DFT results

ordered Hf0.8Zr0.2S0.2Te1.8, neutral vacancy on the tellurium sublattice (site 4 of 9) in a sheet, 30-atom cell, from the pure elements; GAM (remark: doubtful: it includes the strain energy of another functional's geometry); formation energy 1.67 eV
Ba2Au (I4/mcm), neutral vacancy on the barium sublattice, 24-atom cell, Ba-rich; HSE06 (remark: doubtful: it includes the strain energy of another functional's geometry); formation energy 0.77 eV